Simulation summary

Compound; Case; Functional; Remark; log10 of the uptake rate ratio of Ru(0001) to HfO2 at 150 °C; log10 of the uptake rate ratio of Ru(0001) to HfO2 at 250 °C
bare Ru(0001) versus amorphous HfO2 with 6.7 OH per nm²; "initial uptake of tetrakis(dimethylamido)hafnium after the inhibitor iodoethane (100 Pa; a layer with a one-molecule gap in each cell wherever it stays), precursor at 10 Pa"; transition-state theory on optB88-vdW//r2SCAN+rVV10 (no better than guessing on published processes); "r2SCAN+rVV10 missed its lab check on sticking probabilities; first steps on ideal surfaces, not a film's selectivity; one patch of a glass that a learned potential made; this approach missed its lab check on selectivity; uptake on HfO2 may be too low; uptake on Ru(0001) may be too high"; -2.5; -4.1